DFT results

| Crystal | Space group | Method | Remark | Wavenumber of the lowest-lying optical phonon at the Brillouin zone centre (negative if imaginary) [1/cm] |
|---|---|---|---|---|
| ZnPt6Re | P4/mmm | SevenNet-0 (machine-learned potential) | - | 54.51 |
| CoAu5 | Cmmm | PET-OMat-S (machine-learned potential) | not the ground state | 59.80 |
| Al2Co3W | P4/mmm | EAM (force field) | doubtful: it relaxed to a cell whose proportions differ from the given one's by over 8% | 86.29 |
| CuCo5Ti6 | Immm | EAM (force field) | - | 29.58 |